Simulation summary

| Compound | Space group | Case | Theory | Remark | Result |
|---|---|---|---|---|---|
| gaseous OiPr⁻ | - | anion of: isopropoxyl radical | ωB97M-V//ωB97X-D3(BJ) | - | spin degeneracy of the electronic ground state 1 |
| a-SiO2 (4.1 OH/nm²) | - | surface O atom (bonded to N of the adsorbate; 0.3 Å above the adsorbate-free surface's top heavy atom) beside reacted NF3 (split into FNO (with O from the slab, with no bond to the surface) and 2 × F (on Si)), adsorbed at a surface density of 0.69 × 10¹⁴ per cm² | r2SCAN ΔSCF on r2SCAN+rVV10 geometries | its lab check passed, but had no case like this; one small patch, and a learned potential made the glass; the surface is metastable, as it has a lower form; other products may be lower; less sure, as electrons probably drifted into a level that the hole pulls down | BE(O 1s) relative to E_vac of the surface prior to adsorption (single-line experimental calibration) 542.49 eV; O 1s core-level shift with respect to the substrate line 4.29 eV; O 1s core-level shift from the substrate line (final-state part only) -0.45 eV |
| an isolated pair of neutral Rh and Ta atoms | - | lowest electronic state found, head-on collision, by centre-of-mass energy | scalar-relativistic Hartree-Fock | not checked against measurements | distance of closest approach at 300 eV 0.943 angstrom; distance of closest approach at 1000 eV 0.717 angstrom; distance of closest approach at 3000 eV 0.529 angstrom |
| amorphous Ga-Zn mixed oxide with a molar Ga-to-Zn ratio of 1:1 | - | Zn atom (bonded to 3 O and 1 H; to 4 O without the defect; 1.75 Å from the defect) at an O vacancy holding one H (charge +1; as H on metal; the missing O was bonded to 2 Ga and 2 Zn; nearest metals Zn at 1.6 Å, Zn at 1.9 Å, Ga at 3.1 Å, Zn at 3.1 Å and Ga at 3.2 Å) | LAK on r2SCAN geometries | such values missed their lab check; a learned potential made the glass; includes a lasting rearrangement of the glass | zinc-67 quadrupolar coupling C_Q 8.4 MHz |
| dissociation of adsorbed CH3CO into adsorbed CH2CO and H on Mo(110) | - | - | optB88-vdW//rev-vdW-DF2 | the same calculation in rev-vdW-DF2 missed its lab check | forward activation barrier from the adsorbed reactant 0.48 eV |
| reduced-density amorphous InGaZnO4 (ρ = 5.53 g cm⁻³) | - | O atom (neighbours In at 2.10 Å (which has 5 O), In at 2.17 Å (5 O), In at 2.26 Å (6 O), In at 2.35 Å (6 O); 2.31 Å from the defect) at an O vacancy (charge +2; the missing O was bonded to 2 In and 2 Ga; nearest metals In at 2.3 Å, Ga at 2.5 Å, In at 2.6 Å, Ga at 3.0 Å and Ga at 3.3 Å) | LAK on r2SCAN geometries | such values missed their lab check; a learned potential made the glass | C_Q (e²qQ/h) of ¹⁷O 2.35 MHz; asymmetry η_Q of the quadrupole coupling tensor 0.76 |
| gas-phase dissociation VCl3(NHMe)⁺ → VCl3 + NHMe⁺ (rearranged) | - | - | ωB97M-V//ωB97X-D3(BJ) | not checked against measurements; the double hybrid and the other functionals disagree; the ion is at best metastable | 0 K dissociation energy -0.19 eV |
| Cu(111) with adsorbed CH3N(CH)CH3 | - | - | r2SCAN+rVV10//rev-vdW-DF2 | the same calculation in rev-vdW-DF2 missed its lab check | reaction energy to form it from the gases CH4, NH3 and H2 3.72 eV |
| NbP | I41md | free-standing 0.42 nm diameter [110] nanowire, 4 atoms per repeat, as Nb2P2, 300 K, current along the wire | PBEsol on rescaled r2SCAN geometries | not checked against measurements; the relaxation wasn't fully converged | ballistic quantum conductance at ΔE_F = -0.2 eV 1.83 G₀; ballistic quantum conductance at ΔE_F = -0.1 eV 1.53 G₀; ballistic quantum conductance at ΔE_F = +0.1 eV 2.13 G₀; ballistic quantum conductance at ΔE_F = +0.2 eV 2.10 G₀ |
| lutetium dodecaboride (LuB12) | Fm-3m | r2SCAN lattice parameters and atomic positions | LAK | - | resistivity–mean free path product, constant-λ approximation 18.4 ×10⁻¹⁶ Ω m² |
| aqueous half-reaction [RuO(OH)4] + H2O + 2 H⁺ + 2 e⁻ ⇌ [Ru(OH)4(H2O)2] | - | - | ωB97M-V/SMD//B3LYP-D4 with no outer waters | this method missed its lab check; the method's mean absolute error on like measurements is 0.49 V | E° vs SHE 1.10 V |
| the reaction AlH3(N(CH3)3)* → AlH2(N(CH3)3)* + H* on Al-terminated θ-CuAl2(001) precovered with 8.2 Cl per nm² | - | 1.46 nm² cell | rev-vdW-DF2 | the saddle has no imaginary mode on a rigid slab; the surface itself rearranges; the layer rearranges into a higher form than its reference, and a lower one may exist | stretched Al-H bond length in the TS geometry (bond breaking) 2.74 angstrom; net charge on the adsorbate at the saddle point (Bader partitioning) 0.01 e; ΔE_ZPE‡ for the forward reaction -0.06 eV |
| short-circuited Mo(110)/Pca2_1-ZrO2(001)/Mo(110) heterostructure | - | 4 cation planes thick, bcc Mo strained to fit the film, abrupt single-domain model, polarization counted from cubic fluorite, polarity named as it started, at the interface that the polarization points away from | r2SCAN+rVV10 | not checked against measurements; the film didn't stay uniform, so its phase and any polarization are only the starting ones; the film reconstructed here | vertical distance between the outermost film cations and the electrode's surface plane 2.77 angstrom; electrode rumpling (first atomic layer) 0.30 angstrom; Bader charge summed over the near half of the electrode, per interface area 2.98 e/nm²; mean Bader charge q_Bader of the film's outermost O -1.25 e; maximum height of the film's O atoms above its outermost cation plane 1.54 angstrom |
| bare Rh(111) | - | ordered monolayer of the thiol C12H26S (R-SH → RS* + ½ H2, R = dodecyl), 5.36 molecules per nm², 1 per cell | rev-vdW-DF2 | - | number of tail bonds in the gauche conformation 0 per cell; average number of bonds to the surface 3 per molecule; bond length ⟨r(S_mol–Rh_surf)⟩ 2.45 angstrom |
| Co(acac)2(ad) + O(ad) → Co(CH3C(O)CHC(CH2)O)(acac)(ad) + OH(ad) on the (0001) face of cobalt | - | acac: acetylacetonate | rev-vdW-DF2 | this method missed its lab check; the barrier may be too low, as DFT didn't follow the whole path | reaction barrier referenced to the separately adsorbed reactants 0.80 eV |
| clean TiN(100) | - | reaction C4H12NSi* + H2 → C4H13NSi + H* at a full inhibitor layer of bis(dimethylamino)dimethylsilane (bound by SiMe2(NMe2)2 → SiC4H12N* + C2H6N*; 1.1 per nm²), lateral cell area: 1.78 nm² | RPBE//r2SCAN+rVV10 | r2SCAN+rVV10 missed its lab check on layers' densities and losses; other bonds change too | energy of the separated products relative to the separated reactants -0.08 eV |